Simulation summary

When In2ZnSe2S2 in P1 is calculated with r²SCAN+rVV10, the stiffness coefficient c45 is 0.0 GPa, the stiffness coefficient c46 is -0.1 GPa and the stiffness coefficient c56 is 0.4 GPa.

When Ba2Zn in I4/mmm is calculated with r²SCAN+rVV10, the stiffness coefficient c11 is 35.7 GPa, the stiffness coefficient c12 is 8.5 GPa, the stiffness coefficient c13 is 7.7 GPa, the stiffness coefficient c33 is 24.4 GPa, the stiffness coefficient c44 is 6.8 GPa and the stiffness coefficient c66 is 12.2 GPa.

We ran DFT-r2SCAN on TiNiSrS3 in P21/m and found that its stiffness coefficient c46 is 0.3 GPa.

We ran DFT-r2SCAN on NiNbTi in Fmmm and found that its stiffness coefficient c11 is 309 GPa, its stiffness coefficient c12 is 127 GPa, its stiffness coefficient c13 is 102 GPa, its stiffness coefficient c22 is 247 GPa, its stiffness coefficient c23 is 156 GPa and its stiffness coefficient c33 is 275 GPa.